Simulation summary

Within rigid-ion Morse (force field), Si2GeO6 (C222, no. 21) (+1.6% biaxial strain parallel to (001), zero out-of-plane strain) is found to have an E(ε) − E(0) of 6.251 meV/atom and a mean in-plane normal stress in the tension-positive convention of 4.099 GPa. Mg2CdZnO4 (Pm, no. 6) (ε_biax = -1% in the (001) plane) was studied in GGA-PBEsol, where its E(ε) − E(0) equals 1.319 meV/atom and its mean in-plane normal stress in the tension-positive convention equals -1.500 GPa. NaLuS2 (R-3m, no. 166) (uniaxial [1-100] strain of +4.5%) was studied in PET-MAD-S 1.6+D3(BJ) (machine-learned potential), where its E(ε) − E(0) equals 13.88 meV/atom and its longitudinal stress in uniaxial tension (+) or compression (−) equals 4.672 GPa. Within PET-OMAD-S+D3(BJ) (machine-learned potential), LaTaO4 (Cmc21) (+2.4% biaxial strain in the (001) plane) is found to have an E(ε) − E(0) of 12.37 meV/atom and a mean in-plane normal stress in the tension-positive convention of 5.816 GPa. Within GGA-PBE, CuIn4 (I4/mmm, no. 139) (uniaxial [001] strain of +1%) (remark: doubtful) is found to have an E(ε) − E(0) of 0.109 meV/atom. Ge2SeTe (P21/m, no. 11) (under +2.4% shear between [010] and [100]) was studied in rev-vdW-DF2, where its E(ε) − E(0) equals 2.414 meV/atom and its tangential stress equals 1.266 GPa. Within PET-OMat-S (machine-learned potential), ThGeO4 (I41/a, no. 88) (ε_biax = +0.75% in the (001) plane) is found to have an E(ε) − E(0) of 1.296 meV/atom and a mean in-plane normal stress in the tension-positive convention of 2.122 GPa. Within PET-OMAD-S (machine-learned potential), MgZnSi2O6 (R3, no. 146) (-3.6% uniaxial deformation along [11-20], cell otherwise fixed) is found to have an E(ε) − E(0) of 16.15 meV/atom and a longitudinal stress in uniaxial tension (+) or compression (−) of -16.48 GPa. BN (Fmm2) (+4.5% biaxial strain in the (010) plane) was studied in GFN1-xTB (tight binding), where its E(ε) − E(0) equals 110.3 meV/atom and its mean in-plane normal stress in the tension-positive convention equals 38.35 GPa. Within PET-OMAD-S (machine-learned potential), AlB2P3 (P3m1) (+1% uniaxial strain along [0001], other dimensions held) is found to have an E(ε) − E(0) of 1.335 meV/atom and a longitudinal stress in uniaxial tension (+) or compression (−) of 2.949 GPa. Within GGA-PBEsol, HfZr3O8 (P-4m2) (+2.25% biaxial strain in the (100) plane) is found to have an E(ε) − E(0) of 9.227 meV/atom and a mean in-plane normal stress in the tension-positive convention of 5.817 GPa. SiGe (Cm, no. 8) (ε_biax = -1.6% in the (001) plane) was studied in Tersoff (force field), where its E(ε) − E(0) equals 6.980 meV/atom and its mean in-plane normal stress in the tension-positive convention equals -3.354 GPa. Within optB88-vdW, Cd3HgTe4 (Pm) (-3% uniaxial strain along [010]) is found to have an E(ε) − E(0) of 3.480 meV/atom and a longitudinal stress in uniaxial tension (+) or compression (−) of -0.984 GPa. Zn3Si2GeN6 (P31m, no. 157) (+1.6% uniaxial deformation along [11-20], cell otherwise fixed) was studied in PET-OMat-S (machine-learned potential), where its E(ε) − E(0) equals 2.406 meV/atom and its longitudinal stress in uniaxial tension (+) or compression (−) equals 4.288 GPa. Ga3PAs2 (P3m1) (+1.5% biaxial strain in the (0001) plane, other dimensions held) was studied in SevenNet-0 (machine-learned potential), where its E(ε) − E(0) equals 4.598 meV/atom and its mean in-plane normal stress in the tension-positive convention equals 2.093 GPa. Hf2Ti2CN3 (R-3m) (+4.5% uniaxial strain along [0001]) was studied in SevenNet-l3i5 (machine-learned potential), where its E(ε) − E(0) equals 22.08 meV/atom and its longitudinal stress in uniaxial tension (+) or compression (−) equals 14.46 GPa. Within PET-OMAD-S (machine-learned potential), Sn7Si (P3m1, no. 156) (ε_biax = +0.75% in the (10-10) plane) is found to have an E(ε) − E(0) of 0.927 meV/atom and a mean in-plane normal stress in the tension-positive convention of 0.590 GPa. Within GGA-PBE, CsNaCl2 (R-3m) (+1.5% biaxial strain in the (0001) plane) is found to have an E(ε) − E(0) of 0.776 meV/atom and a mean in-plane normal stress in the tension-positive convention of 0.351 GPa. Within GGA-PBEsol, InAlPAs (P3m1, no. 156) (ε_biax = -0.5% in the (0001) plane) is found to have an E(ε) − E(0) of 0.583 meV/atom and a mean in-plane normal stress in the tension-positive convention of -0.759 GPa. Ni7Au (P4/mmm, no. 123) (ε_biax = -3% in the (001) plane) was studied in EAM (force field), where its E(ε) − E(0) equals 13.76 meV/atom and its mean in-plane normal stress in the tension-positive convention equals -6.753 GPa. Within PBE+D3(BJ), Ga4TeSe3 (P3m1) (-1.2% uniaxial strain along [11-20]) is found to have an E(ε) − E(0) of 1.025 meV/atom and a longitudinal stress in uniaxial tension (+) or compression (−) of -0.990 GPa. griceite (LiF) (ε_biax = +0.5% in the (001) plane) was studied in RPBE+D3, where its E(ε) − E(0) equals -0.060 meV/atom and its mean in-plane normal stress in the tension-positive convention equals 0.505 GPa. Within r²SCAN, HfTiC2 (C2/m, no. 12) (+3.6% biaxial strain parallel to (100), zero out-of-plane strain) (remark: doubtful) is found to have an E(ε) − E(0) of 52.38 meV/atom. TlSe-type InGaSe2 (I4/mcm) (-0.75% biaxial strain in the (110) plane) was studied in r²SCAN, where its E(ε) − E(0) equals 0.697 meV/atom and its mean in-plane normal stress in the tension-positive convention equals -0.519 GPa. Within GGA-PBEsol, α-AlF3 (R-3c) (+0.75% shear strain between [1-100] and [11-20]) is found to have an E(ε) − E(0) of 0.147 meV/atom and a tangential stress of 0.568 GPa. Within GGA-PBEsol, Cd4TeSSe2 (P3m1, no. 156) (ε_biax = -1.5% in the (0001) plane) is found to have an E(ε) − E(0) of 3.487 meV/atom and a mean in-plane normal stress in the tension-positive convention of -1.232 GPa. rock-salt SnTe (ε_biax = -1% in the (001) plane) was studied in MACE-MPA-0 (machine-learned potential), where its E(ε) − E(0) equals 2.184 meV/atom and its mean in-plane normal stress in the tension-positive convention equals -1.095 GPa. In3GaSe4 (P3m1, no. 156) (ε_biax = +0.5% in the (0001) plane) was studied in rev-vdW-DF2, where its E(ε) − E(0) equals 0.333 meV/atom and its mean in-plane normal stress in the tension-positive convention equals 0.392 GPa. Within PET-OMAD-S (machine-learned potential), LaY3N4 (Cmmm, no. 65) (ε_biax = +2% in the (001) plane) is found to have an E(ε) − E(0) of 12.27 meV/atom and a mean in-plane normal stress in the tension-positive convention of 6.074 GPa. InAlSn2O6 (R3, no. 146) (ε_biax = -1% in the (0001) plane) was studied in PET-OMat-S+D3(BJ) (machine-learned potential), where its E(ε) − E(0) equals 2.283 meV/atom and its mean in-plane normal stress in the tension-positive convention equals -2.952 GPa. Within GGA-PBEsol, GaAlO3 (R32, no. 155) (+1.5% biaxial strain parallel to (0001), zero out-of-plane strain) is found to have an E(ε) − E(0) of 6.910 meV/atom and a mean in-plane normal stress in the tension-positive convention of 8.303 GPa. Sr2IrVO6 (I4/m, no. 87) (ε_biax = +3% in the (110) plane) was studied in PET-OMAD-S+D3(BJ) (machine-learned potential), where its E(ε) − E(0) equals 22.34 meV/atom and its mean in-plane normal stress in the tension-positive convention equals 10.12 GPa.